DFT results

DFT (LDA) gives a neutral As vacancy in Al5P3As2 in C2 (30-atom cell, from the pure elements) (remark: doubtful: it includes the strain energy of another functional's geometry) a formation energy of 4.42 eV.
OFR2 predicts that a neutral Pd interstitial in Ca2Pd3Sb4 in I4/mmm (36-atom cell, from the pure elements) (remark: doubtful: it includes the strain energy of another functional's geometry) has a formation energy of 0.03 eV.